First-principles data

compound, space group, functional, remark, bandgap calculated with spin–orbit coupling (SOC) [eV]
RbAuSb, #74, DFT-HSE06, -, 0.00
Au3TiTe4, #215, r²SCAN+rVV10, -, 0.00
SmAuSb2, #129, r²SCAN+rVV10, 4f levels left out, 0.00
Hf4Ti3Nb, #25, DFT-r2SCAN, -, 0.00